First-principles data

| Formula | Case | Functional | Remark | Result |
|---|---|---|---|---|
| gas-phase reaction Sn(iPr-fmd)2 → Sn(iPr-fmd) + iPr-fmd | iPr-fmd: N,N'-diisopropylformamidinato | a collision-limit estimate on ωB97M(2)//PBE0-D3(BJ) | not checked against measurements | upper-limit estimate of log10(k∞ / s⁻¹) at T = 200 °C -13.5; upper-limit estimate of log10(k∞ / s⁻¹) at T = 300 °C -7.4; upper-limit estimate of log10(k∞ / s⁻¹) at T = 400 °C -3.1 |
| low-density amorphous InGaZnO4 (5.53 g/cm³) | O atom (bonded to 2 In and 1 Zn; 3.54 Å from the defect) at interstitial H (charge -1; as a hydroxyl; nearest metals Ga at 2.6 Å, Ga at 2.7 Å, Zn at 2.8 Å, In at 2.9 Å and In at 3.0 Å) | HSE06 on r2SCAN geometries | such values missed their lab check; a learned potential made the glass; metals trap two of the electrons, and in HSE06 such forms are almost never as stable as charge +1; includes a lasting rearrangement of the glass | C_Q(¹⁷O) 3.79 MHz |
| Si4O5N2 on Si(001) | O atom (bonded to 2 Si at 1.68 Å with an angle of 145°; 3.7 Å from the defect's centre; 2.7 Å into the amorphous Si4O5N2 from the interface) at interstitial H (charge +1; 4.9 Å into the amorphous Si4O5N2 from the interface) in a stack | r2SCAN ΔSCF on HSE06 geometries | atoms' shifts narrowly missed their lab check; one small model of the interface | O 1s chemical shift from the average binding energy in the bulk-like region of the amorphous Si4O5N2 in the absence of the defect 0.63 eV |
| dissociation of star-shaped C4* into CCC* and C* on Rh(111) | star-C4: three bare carbon atoms around a fourth | optB88-vdW//rev-vdW-DF2 | the same calculation in rev-vdW-DF2 missed its lab check | activation barrier relative to the adsorbed reactant 0.63 eV |
| a-GaZnO (Ga:Zn = 5:1) | O atom (bonded to 3 Ga; 3.00 Å from the defect) at interstitial H (charge -1; as a hydroxyl; nearest metals Ga at 2.5 Å, Ga at 2.6 Å, Ga at 2.6 Å, Ga at 2.7 Å and Ga at 2.8 Å) | LAK on r2SCAN geometries | such values missed their lab check; a learned potential made the glass; metals trap two of the electrons, and in HSE06 such forms are almost never as stable as charge +1 | C_Q(¹⁷O) 4.11 MHz |
| bare Si(100), with buckled dimers (p(2×2)) versus amorphous HfO2 with 6.7 OH per nm² | initial uptake of SnCl4 with no inhibitor, precursor at 10 Pa | transition-state theory on r2SCAN+rVV10 (no better than guessing on published processes) | this method missed its lab check on sticking probabilities; first steps on ideal surfaces, not a film's selectivity; one patch of a glass that a learned potential made; this approach missed its lab check on selectivity; uptake on HfO2 may be too high; uptake on bare Si may be too high | log₁₀ of the uptake rate on bare Si relative to that on HfO2 (T = 250 °C) 0.0; log₁₀ of the uptake rate on bare Si relative to that on HfO2 (T = 400 °C) 0.0; log₁₀ of the uptake rate on bare Si relative to that on HfO2 (T = 550 °C) 0.2 |
| the reaction Hacac* → acac* + H* on Si-terminated PtSi(011) (axes b < a < c) | Hacac: acetylacetone (enol), acac: acetylacetonate | rev-vdW-DF2 | not checked against measurements | reaction energy at infinite separation of the adsorbed species -0.59 eV |
| CH2NH2(ads) → CH2NH(ads) + H(ads) on Al-terminated Al3Ti(110) | - | optB88-vdW//rev-vdW-DF2 | the same calculation in rev-vdW-DF2 missed its lab check | activation barrier relative to the adsorbed reactant 1.04 eV |
| the gas-phase dissociative electron attachment e⁻ + AlCl3(OH2) → AlCl2(OH2) + Cl⁻ | - | r2SCAN-D4//ωB97X-D3(BJ) | not checked against measurements | Eth (thermochemical, 0 K) 1.57 eV |
| clean (110) facet of Mo | reaction Mo(NtBu)2(NMe2)2 → Mo(NtBu)(NMe2)2* + NtBu* (Mo(NtBu)2(NMe2)2 = bis(tert-butylimido)bis(dimethylamido)molybdenum) at a full inhibitor layer of aniline (bound by aniline → C6H6N* + ½ H2; 2.6 per nm²), 1.54 nm² cell, gas at 10 Pa | transition-state theory on r2SCAN+rVV10 | not checked against measurements; from a constrained structure, not a true saddle; its electronic state is in doubt; the final products' energy is unknown; with estimated vibrations | log10 of the site-normalised net rate (s⁻¹) at 150 °C, parallel reactions not considered -81.9; log10 of the site-normalised net rate (s⁻¹) at 250 °C, parallel reactions not considered -67.4; log10 of the site-normalised net rate (s⁻¹) at 350 °C, parallel reactions not considered -57.6 |
| p-OSG (SiCOH) with 2 CH3 per 3 Si (cell composition Si27C18O45H54) | reaction Si-O + HBr → Si-Br + H-O of one molecule with one Si-O bond, at one 1.64 Å bond picked for a low transition state, with the attacked Si bonded to 3 O and 1 C, and the leaving O to 2 Si at an angle of 133° to the bond | PBE0-D3(BJ) on r2SCAN+rVV10 geometries | barely checked against measurements; the glass is a bond-switching model; probably about 0.2 eV too low, to judge by coupled cluster on molecules | relative TS energy ΔETS (w.r.t. the gas-phase reactant and guest-free glass) 0.84 eV; Ea (from the molecule's lowest state next to the bond) 1.27 eV |
| a-InZnO (In:Zn = 1:1) | Zn atom (bonded to 4 O at 1.93 to 2.06 Å), defect-free, quenched sample 4 | LAK on r2SCAN geometries | such values missed their lab check; a learned potential made the glass | ⁶⁷Zn quadrupole coupling constant (C_Q) 25.9 MHz |